compound, symmetry, functional, result
BaPbFeO3Br, C2/m, "a learned potential, which relaxed it where DFT didn't", V (MLIP-relaxed) 18.00 A^3/atom; formation energy from geometry optimization with a machine learning interatomic potential alone -1.885 eV per atom; energy above hull (E_hull) from relaxation with only a machine learning interatomic potential 98 meV/atom
Ca6PdPb, "Immm, No. 71", "a learned potential, which relaxed it where DFT didn't", V (MLIP-relaxed) 33.11 A^3/atom; formation energy from geometry optimization with a machine learning interatomic potential alone -0.383 eV per atom; energy above hull (E_hull) from relaxation with only a machine learning interatomic potential 59 meV/atom
sulfur dibromide, "P-4, No. 81", "a learned potential, which relaxed it where DFT didn't", V (MLIP-relaxed) 35.24 A^3/atom; formation energy from geometry optimization with a machine learning interatomic potential alone 0.066 eV per atom; energy above hull (E_hull) from relaxation with only a machine learning interatomic potential 89 meV/atom
PtCd3Zn, "P213, No. 198", "the learned potential PET-MAD, at its own relaxed structure and not DFT's", V (MLIP-relaxed) 17.88 A^3/atom; formation energy from geometry optimization with a machine learning interatomic potential alone -0.266 eV per atom; energy above hull (E_hull) from relaxation with only a machine learning interatomic potential 25 meV/atom
PdPtBi, Pnma, "a learned potential, which relaxed it where DFT didn't", V (MLIP-relaxed) 18.17 A^3/atom; formation energy from geometry optimization with a machine learning interatomic potential alone -0.121 eV per atom; energy above hull (E_hull) from relaxation with only a machine learning interatomic potential 79 meV/atom
KRuWO6, "P4/nmm, No. 129", "a learned potential, which relaxed it where DFT didn't", V (MLIP-relaxed) 13.10 A^3/atom; formation energy from geometry optimization with a machine learning interatomic potential alone -1.646 eV per atom; energy above hull (E_hull) from relaxation with only a machine learning interatomic potential 150 meV/atom
LiRhSn, "P4/nmm, No. 129", "the learned potential PET-MAD, at its own relaxed structure and not DFT's", V (MLIP-relaxed) 19.91 A^3/atom; formation energy from geometry optimization with a machine learning interatomic potential alone -0.173 eV per atom; energy above hull (E_hull) from relaxation with only a machine learning interatomic potential 364 meV/atom
UIr2Be2, I4/mmm, "the learned potential PET-OMATPES, at its own relaxed structure and not DFT's", V (MLIP-relaxed) 15.13 A^3/atom; formation energy from geometry optimization with a machine learning interatomic potential alone -0.509 eV per atom; energy above hull (E_hull) from relaxation with only a machine learning interatomic potential 161 meV/atom
Hf4AlB4, "Immm, No. 71", "the learned potential PET-MAD, at its own relaxed structure and not DFT's", V (MLIP-relaxed) 12.98 A^3/atom; formation energy from geometry optimization with a machine learning interatomic potential alone -0.832 eV per atom; energy above hull (E_hull) from relaxation with only a machine learning interatomic potential 27 meV/atom
Cs5AuSn4, "I-4, No. 82", "a learned potential, which relaxed it where DFT didn't", V (MLIP-relaxed) 46.42 A^3/atom
CoGeB2O6, R-3, "the learned potential PET-OMATPES, at its own relaxed structure and not DFT's", V (MLIP-relaxed) 8.67 A^3/atom; formation energy from geometry optimization with a machine learning interatomic potential alone -2.060 eV per atom; energy above hull (E_hull) from relaxation with only a machine learning interatomic potential 17 meV/atom
B7Se2, "C2, No. 5", "a learned potential, which relaxed it where DFT didn't", V (MLIP-relaxed) 10.85 A^3/atom; formation energy from geometry optimization with a machine learning interatomic potential alone -0.121 eV per atom; energy above hull (E_hull) from relaxation with only a machine learning interatomic potential 19 meV/atom
Tl4Pb2WO7, "R3, No. 146", "a learned potential, which relaxed it where DFT didn't", V (MLIP-relaxed) 21.49 A^3/atom; formation energy from geometry optimization with a machine learning interatomic potential alone -1.175 eV per atom; energy above hull (E_hull) from relaxation with only a machine learning interatomic potential 111 meV/atom
YbAuAs, F-43m, "the learned potential PET-OMATPES, at its own relaxed structure and not DFT's", V (MLIP-relaxed) 22.95 A^3/atom; formation energy from geometry optimization with a machine learning interatomic potential alone -0.853 eV per atom; energy above hull (E_hull) from relaxation with only a machine learning interatomic potential 120 meV/atom
Li2In3, "P4/m, No. 83", "the learned potential PET-MAD, at its own relaxed structure and not DFT's", V (MLIP-relaxed) 21.02 A^3/atom; formation energy from geometry optimization with a machine learning interatomic potential alone -0.277 eV per atom; energy above hull (E_hull) from relaxation with only a machine learning interatomic potential 22 meV/atom
MnPaF6, "Fm-3m, No. 225", "the learned potential PET-OMATPES, at its own relaxed structure and not DFT's", V (MLIP-relaxed) 19.76 A^3/atom; formation energy from geometry optimization with a machine learning interatomic potential alone -3.660 eV per atom; energy above hull (E_hull) from relaxation with only a machine learning interatomic potential 39 meV/atom
zirconium dichloride, "Pmmn, No. 59", "a learned potential, which relaxed it where DFT didn't", V (MLIP-relaxed) 22.24 A^3/atom; formation energy from geometry optimization with a machine learning interatomic potential alone -1.821 eV per atom; energy above hull (E_hull) from relaxation with only a machine learning interatomic potential 107 meV/atom
GdScTa2B6, "P21/m, No. 11", "the learned potential PET-OMATPES, at its own relaxed structure and not DFT's", V (MLIP-relaxed) 11.11 A^3/atom; formation energy from geometry optimization with a machine learning interatomic potential alone -0.713 eV per atom; energy above hull (E_hull) from relaxation with only a machine learning interatomic potential 68 meV/atom
europium borate, "P212121, No. 19", "the learned potential PET-OMATPES, at its own relaxed structure and not DFT's", V (MLIP-relaxed) 10.69 A^3/atom; formation energy from geometry optimization with a machine learning interatomic potential alone -2.969 eV per atom; energy above hull (E_hull) from relaxation with only a machine learning interatomic potential 67 meV/atom
CuHg2Cl6, "Ibam, No. 72", "a learned potential, which relaxed it where DFT didn't", V (MLIP-relaxed) 27.66 A^3/atom; formation energy from geometry optimization with a machine learning interatomic potential alone -0.724 eV per atom; energy above hull (E_hull) from relaxation with only a machine learning interatomic potential 48 meV/atom
K2Os3O10, I4/mmm, "a learned potential, which relaxed it where DFT didn't", V (MLIP-relaxed) 11.55 A^3/atom; formation energy from geometry optimization with a machine learning interatomic potential alone -1.105 eV per atom; energy above hull (E_hull) from relaxation with only a machine learning interatomic potential 126 meV/atom
TiIr2B4, "Immm, No. 71", "a learned potential, which relaxed it where DFT didn't", V (MLIP-relaxed) 9.35 A^3/atom; formation energy from geometry optimization with a machine learning interatomic potential alone -0.475 eV per atom; energy above hull (E_hull) from relaxation with only a machine learning interatomic potential 70 meV/atom
Ta3Mo3NiP2, "P-62m, No. 189", "the learned potential PET-OMATPES, at its own relaxed structure and not DFT's", V (MLIP-relaxed) 14.87 A^3/atom; formation energy from geometry optimization with a machine learning interatomic potential alone -0.432 eV per atom; energy above hull (E_hull) from relaxation with only a machine learning interatomic potential 133 meV/atom
B2H2S3, P1, "a learned potential, which relaxed it where DFT didn't", V (MLIP-relaxed) 17.32 A^3/atom; formation energy from geometry optimization with a machine learning interatomic potential alone -0.277 eV per atom; energy above hull (E_hull) from relaxation with only a machine learning interatomic potential 151 meV/atom
Ti3Pt3Al2, P63/mcm, "a learned potential, which relaxed it where DFT didn't", V (MLIP-relaxed) 15.58 A^3/atom; formation energy from geometry optimization with a machine learning interatomic potential alone -0.886 eV per atom; energy above hull (E_hull) from relaxation with only a machine learning interatomic potential 46 meV/atom
CsMnPd4Zn3, "Cm, No. 8", "the learned potential PET-OMATPES, at its own relaxed structure and not DFT's", V (MLIP-relaxed) 19.74 A^3/atom; formation energy from geometry optimization with a machine learning interatomic potential alone -0.262 eV per atom; energy above hull (E_hull) from relaxation with only a machine learning interatomic potential 257 meV/atom
Na5Fe2P4, "I222, No. 23", "a learned potential, which relaxed it where DFT didn't", V (MLIP-relaxed) 20.54 A^3/atom; formation energy from geometry optimization with a machine learning interatomic potential alone -0.318 eV per atom; energy above hull (E_hull) from relaxation with only a machine learning interatomic potential 157 meV/atom
Sc2RuH6, "Fm-3m, No. 225", "a learned potential, which relaxed it where DFT didn't", V (MLIP-relaxed) 8.22 A^3/atom; formation energy from geometry optimization with a machine learning interatomic potential alone -0.449 eV per atom; energy above hull (E_hull) from relaxation with only a machine learning interatomic potential 59 meV/atom
BaCdAs, "C2/m, No. 12", "a learned potential, which relaxed it where DFT didn't", V (MLIP-relaxed) 27.85 A^3/atom; formation energy from geometry optimization with a machine learning interatomic potential alone -0.897 eV per atom; energy above hull (E_hull) from relaxation with only a machine learning interatomic potential 39 meV/atom
Ba2MnSe6, "R-3, No. 148", "a learned potential, which relaxed it where DFT didn't", V (MLIP-relaxed) 26.85 A^3/atom; formation energy from geometry optimization with a machine learning interatomic potential alone -1.187 eV per atom; energy above hull (E_hull) from relaxation with only a machine learning interatomic potential 145 meV/atom
GdPt6Si3, "P-6m2, No. 187", "a learned potential, which relaxed it where DFT didn't", V (MLIP-relaxed) 15.70 A^3/atom; formation energy from geometry optimization with a machine learning interatomic potential alone -0.776 eV per atom; energy above hull (E_hull) from relaxation with only a machine learning interatomic potential 90 meV/atom
Na2CdO2, "P42/nmc, No. 137", "a learned potential, which relaxed it where DFT didn't", V (MLIP-relaxed) 14.85 A^3/atom; formation energy from geometry optimization with a machine learning interatomic potential alone -1.281 eV per atom; energy above hull (E_hull) from relaxation with only a machine learning interatomic potential 110 meV/atom